Calculated properties

amorphous InGaZnO4 with 6.9 OH groups/nm², O atom (in C6H15O3Ti; bonded to C and Ti, and to Ga of the surface) of the adsorbed product of the step O-Ti(OiPr)3* + H2O → O-Ti(OH)(OiPr)2* + iPrOH (earlier: Ti(OiPr)4 binds at O-H and loses OiPr as iPrOH), surface coverage 0.86 nm⁻² / r2SCAN+rVV10 (remark: one small patch, and a learned potential made the glass; the surface is metastable, as it has a lower form; the product may have lower forms) / d_O-C: 1.43 Å / d_O-Ti: 2.06 Å / r(O_ads–Ga_surf): 1.93 Å / height along the surface normal, measured from the adsorbate-free slab's topmost heavy atom: 0.6 Å
bare Cu(111) slab, O atom (in CO; bonded to C) of the adsorbed product of the step CoCp(CO)2 → Co(C5H5)(CO)* + CO*, surface coverage 1.14 nm⁻² / r2SCAN+rVV10 (remark: not fully relaxed in its magnetic state; the product may have lower forms) / d_O-C: 1.17 Å / height along the surface normal, measured from the adsorbate-free slab's topmost heavy atom: 2.6 Å
surface-hydroxylated bixbyite-structured Y2O3(111) bearing 3.1 bridge-bonded OH per nm², O atom (in CHO2; bonded to C, and to Y of the surface) of reacted HCOOH (split into CHO2 (on Y) and H (on O)), surface coverage 0.52 nm⁻² / r2SCAN+rVV10 (remark: other products may be lower) / d_O-C: 1.25 Å / r(O_ads–Y_surf): 2.40 Å / height along the surface normal, measured from the adsorbate-free slab's topmost heavy atom: 0.8 Å
bare a-Al2O3 surface, O atom (in CH3O; bonded to C, and to Al of the surface; accepting an H bond from O) of reacted MeOH (split into CH3O (on Al) and H (on O)), surface coverage 0.90 nm⁻² / r2SCAN+rVV10 (remark: one small patch, and a learned potential made the glass; other products may be lower) / d_O-C: 1.42 Å / r(O_ads–Al_surf): 1.73 Å / H-bond distance as acceptor, measured to the H on the donor O: 1.58 Å / height along the surface normal, measured from the adsorbate-free slab's topmost heavy atom: 0.7 Å
aminated monoclinic HfO2(001), with 3.8 bridging NH2 and 3.8 bridging OH per nm², O atom (bonded to C) of intact adsorbed CO2, coverage 0.95 per nm² / r2SCAN+rVV10 (remark: the surface is metastable, as it has a lower form; at best metastable, as a reacted form is lower) / d_O-C: 1.20 Å / height along the surface normal, measured from the adsorbate-free slab's topmost heavy atom: 2.0 Å
Pt(111) slab with a p(2×2) array of O adatoms in threefold fcc positions (¼ monolayer), O atom (in C2H3O; bonded to C, and to Pt of the surface) of reacted acetic acid (split into C2H3O (on O and Pt) and OH (on Pt)), surface coverage 0.94 nm⁻² / r2SCAN+rVV10 (remark: other products may be lower) / d_O-C: 1.27 Å / r(O_ads–Pt_surf): 2.07 Å / height along the surface normal, measured from the adsorbate-free slab's topmost heavy atom: 0.9 Å
a-SiO2 carrying 2.1 trimethylsilyloxy groups and 2.1 OH per square nanometre, O atom (in C2H4O; bonded to C, and to Si of the surface) of reacted MeCHO (turned into C3H7O (with CH3 from the slab, on Si)), surface coverage 0.69 nm⁻² / r2SCAN+rVV10 (remark: one small patch, and a learned potential made the glass; the surface is metastable, as it has a lower form; other products may be lower) / d_O-C: 1.44 Å / r(O_ads–Si_surf): 1.64 Å / height along the surface normal, measured from the adsorbate-free slab's topmost heavy atom: -0.4 Å
4H-SiC, Mg_Si–O_i complex, 4H host, defect with charge -1 and Cs point-group symmetry / RPBE at r2SCAN's lattice / d(O–C) at the defect: 1.366 Å
F-terminated Si(100)-(2×1) (one F per dimer atom), O atom (in C5H2F6O2; bonded to C, and to Si of the surface; accepting an H bond from O) of reacted hexafluoroacetylacetone (enol) (inserted into a surface Si-Si bond), surface coverage 0.85 nm⁻² / r2SCAN+rVV10 (remark: other products may be lower) / d_O-C: 1.43 Å / r(O_ads–Si_surf): 1.64 Å / H-bond distance as acceptor, measured to the H on the donor O: 2.00 Å / height along the surface normal, measured from the adsorbate-free slab's topmost heavy atom: -0.2 Å
hydroxylated anatase TiO2(001), with 4.7 terminal OH per nm², O atom (in C2H3O2; bonded to C; accepting 2 H bonds from O) of the adsorbed product of the step OH* + AcOH → OAc* + H2O, coverage 0.78 per nm² / r2SCAN+rVV10 (remark: the real surface's full reconstruction is left out; the product may have lower forms) / d_O-C: 1.23 Å / shortest H···acceptor distance among hydrogen bonds accepted from O: 1.58 Å / height along the surface normal, measured from the adsorbate-free slab's topmost heavy atom: 1.3 Å
bare Ru(0001) slab, O atom (bonded to C and Hf) of intact adsorbed Hf(OEt)4, surface coverage 0.63 nm⁻² / r2SCAN+rVV10 / d_O-C: 1.41 Å / d_O-Hf: 1.92 Å / height along the surface normal, measured from the adsorbate-free slab's topmost heavy atom: 3.9 Å
surface-hydroxylated bixbyite-structured In2O3(111) bearing 3.4 bridge-bonded OH per nm², O atom (in C5HF6O2; bonded to C, and to In of the surface; accepting an H bond from O; one of 2 alike) of reacted hexafluoroacetylacetone (enol) (split into C5HF6O2 (on In) and H (on O)), surface coverage 0.56 nm⁻² / r2SCAN+rVV10 (remark: other products may be lower) / d_O-C: 1.25 Å / r(O_ads–In_surf): 2.32 Å / H-bond distance as acceptor, measured to the H on the donor O: 2.09 Å / height along the surface normal, measured from the adsorbate-free slab's topmost heavy atom: 0.8 Å
bare Mo(110) slab, O atom (bonded to C and Ti) of intact adsorbed Ti(OiPr)4, surface coverage 0.65 nm⁻² / r2SCAN+rVV10 / d_O-C: 1.41 Å / d_O-Ti: 1.82 Å / height along the surface normal, measured from the adsorbate-free slab's topmost heavy atom: 4.3 Å